First-principles data

Calculations on a (010) slab of HgAg2GeTeS3 [#1] with r2SCAN+rVV10 (remark: perhaps lowered by a distortion) yield a surface energy of 0.40 J/m².

With HSE06 hybrid DFT, we obtain for GaMg2CuSe4 [#121] a theoretical least direct gap of 2.22 eV and a theoretical band gap with spin-orbit coupling of 2.15 eV.

With r2SCAN+D4, we obtain for ZrTi4N2 [R-3m] (remark: the magnetic order is undecided) a net moment of 0.10 μB per atom.

Calculations on SnIn2Te [#122] with r2SCAN+rVV10 yield a greatest mass of either carrier in any direction of 0.497 mₑ.

Calculations on HoPbLiSe3 [#62] with HSE06 hybrid DFT (remark: 4f levels left out) yield a theoretical least direct gap of 2.65 eV.

With r2SCAN+rVV10, we obtain for Bi3Rh2Ca3 [#63] a bulk modulus of 64 GPa.

With r2SCAN, from the optical spectrum, we obtain for CrB-type SrSi [Cmcm] a plasma energy of the free electrons of 2.28 eV.

With GGA-PBEsol, we obtain for Ta4Ba3O12 [#229] a density of 8.42 g/cm³, an energy above competing phases of -4 meV/atom and a states at Fermi level of 0.18 per eV per atom.

Calculations on TiSb12O20 [#197] with r2SCANh yield a net moment of 0.00 μB per atom.

Calculations on ScTbTe [#129] with r2SCAN+rVV10 (remark: 4f moments left out; the magnetic order is undecided) yield a net moment of 0.00 μB per atom.

Calculations on Al2BeS4 [#121] with the Bethe-Salpeter equation for an X-ray absorption spectrum (on r2SCAN's bands) yield a cross-section at the first peak of the Be K edge by the Bethe-Salpeter equation of 8.90 Mb.

Calculations on SnTb2Se4 [#10] with HSE06 hybrid DFT yield a strongest infrared line in HSE06 of 117 cm⁻¹, a strength of the strongest infrared line in HSE06 of 594 km/mol per formula unit, a strength per volume of all the infrared lines in HSE06 of 12.37 km/mol per Å³, a share of the strongest infrared line in the strength of all, in HSE06 of 23 % and a highest vibration at Γ, without the longitudinal shift, in HSE06 of 175 cm⁻¹.